DFT results

Crystal; Space group; Method; D(E) averaged from about 0.4 eV below to about 0.4 eV above EF [states/eV per atom]
tetragonal Hf₈N₅; P-4m2; PBEsol; 0.446